Within BEEF-vdW, YGa in Cmcm (uniaxially strained by +2% along [100], zero transverse strain) is found to have a density of electronic states g(E) within roughly 0.2 eV on either side of the Fermi level of 0.836 states/eV per atom and a mean Fermi speed of 2.924 10⁵ m/s.